RPBE-D3(0) on r2SCAN+rVV10 geometries predicts that one H2S molecule on free-standing monolayer h-BN with a four-atom hole (one N and its three neighbours) whose 6 rim atoms are replaced by O (remark: r2SCAN+rVV10 missed its lab check on the few such cases measured) has an adsorption energy (in its physisorption well, negative if bound) of -0.300 eV.
rev-vdW-DF2//r2SCAN+rVV10 gives BH3 adsorbed on fluorinated α-Al2O3(0001), with 15.3 bridging F per nm² (coverage 0.73 per nm², intact) (remark: not checked against measurements) an adsorption energy (against half a free B2H6 molecule) of 0.84 eV.
BEEF-vdW on rescaled rev-vdW-DF2 geometries gives F adsorbed on W(110) (1.8 F/nm², most stable site) (remark: the same calculation in rev-vdW-DF2 missed its lab check on pure metals) an adsorption energy (F taken from gaseous HF minus ½ H2, negative if exothermic) of -1.17 eV.
RPBE-D3//r2SCAN+rVV10 predicts that AlMe3 adsorbed on amorphous HfO2 with 6.7 F per nm² (associative (non-dissociative) adsorption at 0.84 nm⁻²) (remark: not checked against measurements; one small patch, and a learned potential made the glass; the surface is metastable, as it has a lower form) has an adsorption energy (against half a free Al2Me6 molecule) of -0.95 eV.
BEEF-vdW on rescaled rev-vdW-DF2 geometries predicts that the H adatom on the Si-terminated PtSi(011) surface (axes b < a < c, 1.3 H atoms/nm², most stable site) (remark: the same calculation in rev-vdW-DF2 missed its lab check on pure metals; run without spin, though it may be magnetic) has an adsorption energy (H taken from gaseous ½ H2, negative if exothermic) of -0.59 eV.
rev-vdW-DF2//r2SCAN+rVV10 predicts that AlMe3 adsorbate on Si(100)-(2×1) with every dimer atom carrying one Br (associative (non-dissociative) adsorption at 0.85 nm⁻²) (remark: not checked against measurements; at best metastable, as a reacted form is lower in r2SCAN+rVV10) has an adsorption energy (against half a free Al2Me6 molecule) of 0.06 eV.
r2SCAN+rVV10 on rescaled rev-vdW-DF2 geometries predicts that N adsorbed on Ru(10$\bar{1}$0) (1.4 N/nm², most stable site) (remark: the same calculation in rev-vdW-DF2 missed its lab check on pure metals) has an adsorption energy (N taken from gaseous NH3 minus 3/2 H2, negative if exothermic) of 0.19 eV.
HSE06-D3//r2SCAN+rVV10 gives AlMe2Cl adsorbed on hydroxylated monoclinic ZrO2(-111), with 2.3 terminal OH, 2.3 bridging OH and 2.3 H2O per nm² (associative (non-dissociative) adsorption at 0.75 nm⁻²) (remark: not checked against measurements; a bond of the surface opens) an adsorption energy (against half a free [AlMe2Cl]2 molecule) of -1.65 eV.